Computed values

CsRh(HF2)F4 in P-1, triclinic
functional: r2SCAN
m_e* at 2° from [11−1]: 12 m0

AgPdCl4 in P-1
functional: r²SCAN+rVV10
electron effective mass at 17° from the b axis: 2.0 m0
m_e* at 19° from [1−11]: 7.2 m0
electron mass in a direction 32° away from the perpendicular to the b–c plane: 22 m0

C4H4ClN3 in P2_1/c, monoclinic
functional: r²SCAN+rVV10
a-axis electron effective mass: 4.7 m0
m_e* along b: 36 m0

K3Pb2TaS6 in C2/m, monoclinic
functional: r²SCAN+rVV10
a-axis electron effective mass: 2.3 m0
m_e* along b: 2.8 m0
conduction-band effective mass normal to the (001) plane: 4.1 m0